r2SCAN+rVV10 predicts that ordered Ge₀.₂₅Sn₀.₁₂₅Si₀.₆₂₅ (space group Cm) (remark: doubtful: it includes the strain energy of another functional's geometry) has an energy of mixing ΔE_mix (reference states: GeSi₃ and GeSn₃, both in space group Cmme) of 55.84 meV/atom.
HISS predicts that ordered Ge₀.₂₅Sn₀.₅Si₀.₂₅ (space group Cm) has an energy of mixing ΔE_mix (reference states: GeSi₃ and GeSn₃, both in space group Cmme) of 74.12 meV/atom.